Simulation summary

According to r²SCAN+rVV10 with HSE06 band edges, the Te_{Zn} defect in Zn4TeSe3 (space group R3m, #160) (site 3a at 0 0 0.49, in the growth that favours it most) (remark: further charges may be stable) has a formation energy in the +2 charge state with the Fermi level at the valence band maximum of 2.69 eV, a formation energy in the +1 charge state with the Fermi level at the valence band maximum of 2.31 eV, a formation energy in the 0 charge state with the Fermi level at the valence band maximum of 2.36 eV, a formation energy in the -1 charge state with the Fermi level at the valence band maximum of 3.42 eV and a formation energy in the -2 charge state with the Fermi level at the valence band maximum of 4.76 eV.